Calculated properties

formula	space group	system	functional	remark	result
ordered In0.25Al0.75As	P-43m, #215	nitrogen interstitial defect (N_i), chemically ordered alloy	G0W0 from r2SCAN + r2SCAN relaxation energies	a lower state may be missing; not converged with the cell's size; not checked against measurements	transition level above valence band (+1/0) 0.35 eV; transition level above valence band (0/-1) 1.04 eV
amorphous Si3N4 with one added Ti atom	-	energetically preferred site of each cell, arithmetic mean over cells	PBEsol on r2SCAN geometries	not checked against measurements; a learned potential made the glass; the guest binds to a flaw of the glass in some cells	transition level above valence band (+1/0) 1.38 eV